When ordered In0.4Sc0.2Al0.4N (space group R3m) is calculated with GGA-PBE, the formation energy is -0.73 eV per atom. We ran LDA on ordered W0.5Mo0.5N (space group P3m1) (P3m1 chemical order, 6% hetero-pairs) and found that its formation energy is -0.94 eV per atom. We ran MACE-MPA-0 (machine-learned potential) on Sn3CaBa2O9 (space group Cmmm) and found that its formation energy is -2.29 eV per atom. When Mo3Ti (space group R-3m) is calculated with MACE-MPA-0 (machine-learned potential), the formation energy is -0.11 eV per atom. We ran GGA-PBE on Sn4NiCo (space group R-3m) (remark: doubtful: it includes the strain energy of another functional's geometry) and found that its formation energy is -0.10 eV per atom. When Co2Si (space group P63/mmc) is calculated with GGA-PBEsol, the formation energy is -0.46 eV per atom. When Co2Si (Pnma) is measured, the formation enthalpy is -28 kcal/mol (298 K). When Sn4Ni3Co (space group P2/m) is calculated with GGA-PBEsol, the formation energy is -0.26 eV per atom. When AuPdGe2 (space group Pmn21) is calculated with r²SCAN (remark: doubtful: it includes the strain energy of another functional's geometry), the formation energy is -0.12 eV per atom. When HgPbS2 (space group P-6m2) is calculated with r2SCAN+rVV10 (remark: doubtful: it includes the strain energy of another functional's geometry), the formation energy is -0.20 eV per atom. We ran LDA on ordered Sn0.5Ge0.5S (space group P4/mmm) and found that its formation energy is -0.41 eV per atom. We ran GGA-PBEsol on BaSnTi2O6 (space group Amm2) and found that its formation energy is -2.78 eV per atom. We ran revTPSS on NbSiO4 (space group P2) (remark: doubtful: it includes the strain energy of another functional's geometry) and found that its formation energy is -2.31 eV per atom. We ran GGA-PBEsol on MoTiHf2O8 (space group Cm) (remark: doubtful: a missing or small moment may come from starting with too little spin, or none) and found that its formation energy is -2.98 eV per atom. We ran SevenNet-l3i5 (machine-learned potential) on ordered MoS0.75Se1.25 (space group P3m1) (remark: doubtful: it includes the strain energy of another functional's geometry) and found that its formation energy is -0.72 eV per atom. We ran PET-MAD-S 1.6 (machine-learned potential) on VHfTi2Si8 (space group C222) and found that its formation energy is -0.48 eV per atom. We ran r2SCAN+rVV10 on 1T-IrTe2 and found that its formation energy is -0.32 eV per atom. We ran GGA-PBEsol on BaSeO4 (space group F-43m) and found that its formation energy is -1.58 eV per atom. Experiment gives BaSeO4 (orthorhombic, Pnma) a formation enthalpy of -1145 kJ/mol. When ordered In0.5Ga0.5Se (space group P-6m2) is calculated with LDA (remark: doubtful: it includes the strain energy of another functional's geometry), the formation energy is -0.49 eV per atom. When Ti3TaGe4Si4 (space group C2) is calculated with r²SCAN, the formation energy is -0.42 eV per atom. We ran GGA-PBE on Ag7Au (space group Pmm2) (remark: doubtful: it includes the strain energy of another functional's geometry) and found that its formation energy is 0.01 eV per atom. When ScTaO4 (space group I-4m2) is calculated with GGA-PBE, the formation energy is -3.20 eV per atom. We ran GGA-PBEsol on Sn2Cu3Ag3 (space group Pmm2) and found that its formation energy is 0.05 eV per atom. We ran vdW-DF on ZnO (space group P63/mmc) and found that its formation energy is -1.42 eV per atom. Experimentally, ZnO (zincite, P63mc) has a formation enthalpy of -348 kJ/mol, or -1.803 eV/atom (298 K). We ran GGA-PBE on AuZn2Ge2 (space group Ccc2) and found that its formation energy is 0.07 eV per atom.